Simulation summary

1. P42/nmc tetragonal Hf$_{0.5}$Zr$_{0.5}$O$_{2}$, Mg on 6.25% of cation sites, compensating O vacancies on 3.12% of O sites, clamped to the polar phase's (111) plane at -2% biaxial strain, in its own lowest orientation, one quasi-random Hf15Zr15Mg2O62 cell: DFT (r2SCAN) (remark: not checked against measurements; the tetragonal cell is distorted, and is tetragonal only on average) ⟨ε$_{∞}$⟩ 4.71
2. P42/nmc tetragonal Hf$_{0.5}$Zr$_{0.5}$O$_{2}$, Tm on 12.5% of cation sites, compensating O vacancies on 3.12% of O sites, stress-free, one quasi-random Hf14Zr14Tm4O62 cell: DFT-PBEsol (remark: not checked against measurements; the tetragonal cell is distorted, and is tetragonal only on average) ⟨ε$_{∞}$⟩ 5.24
3. Sr,W-codoped polar orthorhombic ZrO$_{2}$ (Pca2₁) with 6.25% Sr and 6.25% W on the cation sites, stress-free, one quasi-random Zr28Sr2W2O64 cell: DFT (r2SCAN) (remark: not checked against measurements) ⟨ε$_{∞}$⟩ 5.06
4. strontium and molybdenum co-doped HfO$_{2}$, monoclinic P21/c polymorph, 3.12% and 3.12% of cation sites respectively, stress-free, one quasi-random Hf30SrMoO64 cell: r2SCAN+rVV10 (remark: not checked against measurements) ⟨ε$_{∞}$⟩ 4.72
5. polar orthorhombic (Pca21) HfO2 with Mg on 6.25% of the cation sites and Mo on 6.25% of the cation sites, stress-free, one quasi-random Hf28Mg2Mo2O64 cell: DFT (r2SCAN) (remark: not checked against measurements) ⟨ε$_{∞}$⟩ 4.89
6. tetragonal phase of HfO$_{2}$ (space group P42/nmc) with N and H substituted on 1.56% and 1.56% of the anion sites, respectively, stress-free, Hf32O62NH cell: DFT (LDA) (remark: not checked against measurements) ⟨ε$_{∞}$⟩ 5.31
7. Hf$_{0.25}$Zr$_{0.75}$O$_{2}$:La (6.25 cat%) in the monoclinic P21/c phase with compensating V_O on 1.56% of sites, stress-free, one quasi-random Zr23Hf7La2O63 cell: DFT (r2SCAN) (remark: not checked against measurements) ⟨ε$_{∞}$⟩ 4.76